First-principles data

crystal & system & functional & remark & defect formation energy [eV] \\
\hline
MgCu4Sn-type MgYNi4 & neutral missing Mg atom, 24-atom supercell, referenced to the pure elements & hybrid DFT (HSE06) & doubtful: it includes the strain energy of another functional's geometry & 1.4 \\